DFT results

ε1-Cu₃Ge, (011) surface plane / PBEsol / work function: 4.58 eV [experiment: Cu3Ge (ε1, orthorhombic, Pmmn): work function = 4.47 eV (film, epitaxial on c-plane sapphire, average, calibrated against HOPG, KPFM)]
B2 YRh, (110) surface plane / r²SCAN / work function: 3.59 eV
tetragonal ZrTaN₂ [P4/mmm], (110) surface plane / LDA / work function: 2.94 eV
orthorhombic ScSnH [Cmcm], (010) surface plane / r²SCAN / work function: 4.61 eV
Zr5SiSb3 [P63/mcm], (10-10) surface / r2SCAN+rVV10 / work function: 4.20 eV
cubic NiSi₂ [Fm3̄m], (111) surface plane, without spin polarization / r²SCAN / work function: 4.65 eV [experiment: NiSi2 (Fm-3m): work function = 5.03 eV]
orthorhombic HfTi₂Ge [Cmcm], (111) surface plane / r²SCAN / work function: 3.83 eV
tetragonal ZrZn₂Ga [P4/mmm], (111) surface plane / r²SCAN / work function: 4.00 eV